We ran r²SCAN+rVV10 on the (011) orthorhombic BaLaAgSe2S surface (space group Cmcm) (terminated by Ag over Se) and found that its theoretical gap at face is 1.50 eV.
When the (010) orthorhombic BaZnTe2O7 surface (space group Ama2) (terminated by Ba over 2 O) is calculated with r2SCAN meta-GGA, the theoretical gap at face is 2.31 eV.
When the (111) surface of BaY2O4 (space group Fd-3m) (ending in half a plane of Y over Ba) is calculated with r2SCAN meta-GGA, the theoretical gap at face is 1.11 eV.
We ran r2SCAN meta-GGA on the (10-1) monoclinic CaO2 surface (space group C2/c) (terminated by O over Ca) and found that its theoretical gap at face is 3.71 eV.
We ran r2SCAN meta-GGA on the (110) monoclinic SnNb2O6 surface (space group C2/c) (terminated by O over Sn, a half-occupied layer of O, Nb, 2 O and O) and found that its theoretical gap at face is 1.93 eV.
When the (-111) triclinic C14H20CoCuN4O12 surface (space group P-1) (terminated by H over H and O) is calculated with r²SCAN+rVV10, the theoretical gap at face is 1.21 eV.
When the (0001) surface of ilmenite-type MgGeO3 (space group R-3) (ending in Mg over 3 O) is calculated with r2SCAN meta-GGA, the theoretical gap at face is 4.73 eV.
We ran r2SCAN meta-GGA on the (111) surface of Cs3PuO4(OH)2·3H2O (space group C2/c) (ending in H (out of OH) over O (out of OH), H (out of OH), CsH, H, O (out of OH) and H) and found that its theoretical gap at face is 2.02 eV.
When the (101) tetragonal Ba3Hf2S7 surface (space group I4/mmm) (terminated by a half-occupied layer of S over HfS, S and Ba) is calculated with r²SCAN+rVV10, the theoretical gap at face is 1.02 eV.
We ran r2SCAN meta-GGA on the (0001) ilmenite CdSnO3 surface (space group R-3) (terminated by Cd over 3 O) and found that its theoretical gap at face is 1.80 eV.
We ran r2SCAN meta-GGA on the (100) surface of Bi6MgO8(SO4)2 (space group C2) (ending in O over O) and found that its theoretical gap at face is 2.97 eV.
We ran r2SCAN meta-GGA on the (010) monoclinic Ca2InNbO6 surface (space group P2_1/c) (terminated by O over O and Ca) and found that its theoretical gap at face is 3.00 eV.
When the (100) orthorhombic BaCu2SnSe4 surface (space group Ama2) (terminated by a half-occupied layer of Ba over Se) is calculated with r²SCAN+rVV10, the theoretical gap at face is 0.78 eV.
We ran r²SCAN+U on the (101) facet of purpurite (MnPO4) (terminated by 2 O over O) and found that its theoretical gap at face is 0.63 eV.
When the (100) tetragonal Ca4GeSe5 surface (space group I4) (terminated by a half-occupied layer of GeSe over CaSe) is calculated with r²SCAN+rVV10, the theoretical gap at face is 2.26 eV.
We ran r2SCAN meta-GGA on the (01-1) triclinic Ba2UO2(PO4)2 surface (space group P-1) (terminated by O over 2 O) and found that its theoretical gap at face is 2.38 eV.